Within LAK on r2SCAN geometries, a Ga atom (bonded to 5 O; 3.39 Å from the defect) at an O vacancy (charge 0; the missing O was bonded to 1 Ga and 2 Zn; nearest metals Ga at 1.4 Å, Zn at 1.8 Å, Zn at 1.9 Å, Ga at 2.9 Å and Ga at 3.0 Å) in amorphous InGaZnO4 generated with a cooling rate of 3 K/ps (remark: such values missed their lab check; a learned potential made the glass) is found to have a ⁷¹Ga NMR quadrupolar coupling parameter C_Q of -5.9 MHz.